According to r2SCAN, of the electrons alone, at long wavelengths, ordered Sn0.5Ge0.5Te (Cm) has a birefringence Δn of 0.529 and a refractive index of 6.280.